First-principles data

compound  space group  system  method  remark  result  experiment
tetragonal Cd2PbGeAs4  I-4, no. 82  -  r²SCAN  -  theoretical density 6.043 g/cc; average nearest-neighbor distance ⟨d_NN⟩ 2.536 Å; unit cell dimension a 6.094 Å; unit-cell parameter c 11.90 Å; mean distance between the lead site and the 4 closest atoms 2.718 Å  -
FeAlO3  R-3  -  GGA-PBE  -  theoretical density 4.503 g/cc; average nearest-neighbor distance ⟨d_NN⟩ 1.905 Å; unit cell dimension a 4.957 Å; unit-cell parameter c 13.60 Å; mean distance between the iron site and the 5 closest atoms 2.046 Å  -
rhombohedral Li8TiO6  R-3, no. 148  -  GGA-PBEsol  -  theoretical density 2.694 g/cc; average nearest-neighbor distance ⟨d_NN⟩ 1.922 Å; unit cell dimension a 5.342 Å; unit-cell parameter c 14.92 Å; mean distance between the titanium site and the 6 closest atoms 1.999 Å  -
hexagonal SbNbO4  P-6m2, no. 187  -  PBE+D3(BJ)  -  theoretical density 5.931 g/cc; average nearest-neighbor distance ⟨d_NN⟩ 2.130 Å; unit cell dimension a 3.056 Å; unit-cell parameter c 9.647 Å; mean distance between the oxygen site and the 3 closest atoms 2.130 Å  SbNbO4 (stibiocolumbite, Pna21): density 5.68 g/cm³ (calculated from unit cell, X-ray)
orthorhombic CeNi4Sn  Cmmm, no. 65  -  GGA-PBE  -  theoretical density 8.707 g/cc; average nearest-neighbor distance ⟨d_NN⟩ 2.547 Å; unit cell dimension a 5.124 Å; lattice parameter b 8.807 Å; unit-cell parameter c 4.172 Å; mean distance between the tin site and the 8 closest atoms 2.612 Å  -
orthorhombic NbWC2  Pmm2, no. 25  -  r²SCAN  -  theoretical density 11.35 g/cc; average nearest-neighbor distance ⟨d_NN⟩ 2.212 Å; unit cell dimension a 2.854 Å; lattice parameter b 2.979 Å; unit-cell parameter c 5.173 Å; mean distance between the niobium site and the 6 closest atoms 2.264 Å  -
tetragonal Ta2Nb2C3  I4/mmm, no. 139  -  GGA-PBEsol  -  theoretical density 11.23 g/cc; average nearest-neighbor distance ⟨d_NN⟩ 2.159 Å; unit cell dimension a 4.411 Å; unit-cell parameter c 8.875 Å; mean distance between the tantalum site and the 5 closest atoms 2.186 Å  -
CoAuSi2As2  R3m  -  GGA-PBEsol  -  theoretical density 7.732 g/cc; average nearest-neighbor distance ⟨d_NN⟩ 2.423 Å; unit cell dimension a 3.982 Å; unit-cell parameter c 21.68 Å  -
trigonal TaSiC2  P3m1, no. 156  -  GGA-PBE  -  theoretical density 7.767 g/cc; average nearest-neighbor distance ⟨d_NN⟩ 1.969 Å; unit cell dimension a 3.217 Å; unit-cell parameter c 5.557 Å; mean distance between the tantalum site and the 4 closest atoms 2.090 Å  -
rhombohedral CdZnGe2O6  R3, no. 146  -  GGA-PBEsol  -  theoretical density 6.516 g/cc; average nearest-neighbor distance ⟨d_NN⟩ 1.931 Å; unit cell dimension a 5.071 Å; unit-cell parameter c 14.39 Å; mean distance between the germanium site and the 6 closest atoms 1.919 Å  -
trigonal ZrSi5C6  P3m1, no. 156  -  GGA-PBE  -  theoretical density 3.684 g/cc; average nearest-neighbor distance ⟨d_NN⟩ 1.922 Å; unit cell dimension a 3.159 Å; unit-cell parameter c 15.84 Å; mean distance between the zirconium site and the 4 closest atoms 2.133 Å  -
orthorhombic BaMgB8  Pmn2_1, no. 31  -  GGA-PBE  -  theoretical density 3.810 g/cc; average nearest-neighbor distance ⟨d_NN⟩ 1.906 Å; unit cell dimension a 4.448 Å; lattice parameter b 6.472 Å; unit-cell parameter c 7.514 Å; mean distance between the barium site and the 15 closest atoms 3.036 Å  -
rhombohedral Sc2MnFeO6  R3, no. 146  -  GGA-PBE  not the ground state  theoretical density 4.534 g/cc; average nearest-neighbor distance ⟨d_NN⟩ 1.983 Å; unit cell dimension a 5.191 Å; unit-cell parameter c 13.97 Å; mean distance between the scandium site and the 6 closest atoms 2.136 Å  -
rock-salt mercury telluride  Fm-3m, no. 225  initially in the B1 phase  GGA-PBEsol  -  theoretical density 10.05 g/cc; average nearest-neighbor distance ⟨d_NN⟩ 3.004 Å; unit cell dimension a 6.009 Å; d_min(Hg–any atom) 3.004 Å  HgTe (cubic, F-43m): density 8120 kg/m³, or 8.12 g/cm³
SrTi3O6  P4/mmm  -  GGA-PBEsol  -  theoretical density 4.784 g/cc; average nearest-neighbor distance ⟨d_NN⟩ 2.063 Å; unit cell dimension a 3.849 Å; unit-cell parameter c 7.669 Å; mean distance between the strontium site and the 12 closest atoms 2.774 Å  -
orthorhombic ScB5N6  Amm2, no. 38  -  PBE+D3(BJ)  -  theoretical density 2.529 g/cc; average nearest-neighbor distance ⟨d_NN⟩ 1.494 Å; unit cell dimension a 6.414 Å; lattice parameter b 2.601 Å; unit-cell parameter c 14.41 Å; mean distance between the scandium site and the 3 closest atoms 1.857 Å  -
monoclinic PbGeSiS6  P2, no. 3  -  GGA-PBE  -  theoretical density 2.831 g/cc; average nearest-neighbor distance ⟨d_NN⟩ 2.220 Å; unit cell dimension a 6.651 Å; lattice parameter b 7.415 Å; unit-cell parameter c 6.770 Å; interaxial angle β in the conventional cell 118.5 °  -
monoclinic RuPtGeSi  P2_1, no. 4  -  r²SCAN  -  theoretical density 11.73 g/cc; average nearest-neighbor distance ⟨d_NN⟩ 2.514 Å; unit cell dimension a 4.829 Å; lattice parameter b 4.798 Å; unit-cell parameter c 4.849 Å; interaxial angle β in the conventional cell 91.03 °  -
BaLaAl8  Cmmm  -  GGA-PBE  -  theoretical density 3.629 g/cc; average nearest-neighbor distance ⟨d_NN⟩ 2.805 Å; unit cell dimension a 6.359 Å; lattice parameter b 11.10 Å; unit-cell parameter c 6.383 Å; mean distance between the lanthanum site and the 16 closest atoms 3.502 Å  -
CoSiH3  Cmcm  at 4 GPa  rVV10  -  theoretical density 3.930 g/cc; average nearest-neighbor distance ⟨d_NN⟩ 1.402 Å; mean distance between the silicon site and the 3 closest atoms 2.345 Å  -
monoclinic Sn2GeSi3As8  Pm, no. 6  -  GGA-PBEsol  -  theoretical density 4.801 g/cc; average nearest-neighbor distance ⟨d_NN⟩ 2.436 Å; unit cell dimension a 9.519 Å; lattice parameter b 3.757 Å; unit-cell parameter c 10.10 Å; interaxial angle β in the conventional cell 107.9 °  -
monoclinic SnPtS4  P2/m, no. 10  -  PBE+D3(BJ)  -  theoretical density 6.123 g/cc; average nearest-neighbor distance ⟨d_NN⟩ 2.430 Å; unit cell dimension a 5.282 Å; lattice parameter b 3.630 Å; unit-cell parameter c 6.252 Å; interaxial angle β in the conventional cell 90.75 °  -
tetragonal lanthanum niobate  P-4m2, no. 115  -  r²SCAN  -  theoretical density 6.506 g/cc; average nearest-neighbor distance ⟨d_NN⟩ 2.154 Å; unit cell dimension a 3.619 Å; unit-cell parameter c 5.764 Å; mean distance between the lanthanum site and the 4 closest atoms 2.285 Å  LaNbO4 (monoclinic, C2/c): density 5.906 g/cm³ (powder, X-ray density, XRD unit cell)
Sr2HfSnO6  I4/m  -  GGA-PBEsol  -  theoretical density 7.078 g/cc; average nearest-neighbor distance ⟨d_NN⟩ 2.164 Å; unit cell dimension a 5.695 Å; unit-cell parameter c 8.222 Å; mean distance between the hafnium site and the 6 closest atoms 2.059 Å  -
PbZnS2  R3m  -  GGA-PBE  -  theoretical density 5.179 g/cc; average nearest-neighbor distance ⟨d_NN⟩ 2.488 Å; unit cell dimension a 3.955 Å; unit-cell parameter c 23.91 Å; mean distance between the zinc site and the 4 closest atoms 2.396 Å  -
monoclinic ZrNb5N6  C2/m, no. 12  -  GGA-PBE  -  theoretical density 8.028 g/cc; average nearest-neighbor distance ⟨d_NN⟩ 2.185 Å; unit cell dimension a 5.516 Å; lattice parameter b 9.315 Å; unit-cell parameter c 5.426 Å; interaxial angle β in the conventional cell 108.3 °  -
Sc2BGe2  I4/mmm  -  GGA-PBE  -  theoretical density 4.280 g/cc; average nearest-neighbor distance ⟨d_NN⟩ 2.253 Å; unit cell dimension a 3.867 Å; unit-cell parameter c 12.76 Å  -
monoclinic Ag3Au3Bi2  Pm, no. 6  external pressure of 1.5 GPa  GGA-PBEsol  -  theoretical density 13.98 g/cc; average nearest-neighbor distance ⟨d_NN⟩ 2.861 Å; mean distance between the Au site and its first-shell neighbors 2.948 Å  -
B2 ruthenium monosilicide  -  biaxially strained by -2% in the (001) plane  GGA-PBEsol  -  theoretical density 8.904 g/cc; average nearest-neighbor distance ⟨d_NN⟩ 2.502 Å; distance from silicon to the closest atom in its first coordination shell 2.502 Å; longest Si bond length in the first coordination shell 2.502 Å; out-of-plane strain ε_⊥ for the (001) orientation 1.269 %  unstrained RuSi (β, B2, Pm-3m): density 8.5 g/cm³
orthorhombic PdNi4Si10  Immm, no. 71  -  GGA-PBE  -  theoretical density 4.905 g/cc; average nearest-neighbor distance ⟨d_NN⟩ 2.372 Å; unit cell dimension a 3.879 Å; lattice parameter b 5.590 Å; unit-cell parameter c 19.42 Å; mean distance between the palladium site and the 8 closest atoms 2.487 Å  -
cubic KEuHfCrO6  F-43m, no. 216  -  GGA-PBEsol  -  theoretical density 7.181 g/cc; average nearest-neighbor distance ⟨d_NN⟩ 2.064 Å; unit cell dimension a 7.823 Å; mean distance between the chromium site and the 6 closest atoms 1.866 Å  -
orthorhombic Ti3NbSi8  C222, no. 21  -  GGA-PBEsol  -  theoretical density 4.566 g/cc; average nearest-neighbor distance ⟨d_NN⟩ 2.530 Å; unit cell dimension a 8.217 Å; lattice parameter b 8.542 Å; unit-cell parameter c 4.780 Å; mean distance between the niobium site and the 10 closest atoms 2.686 Å  -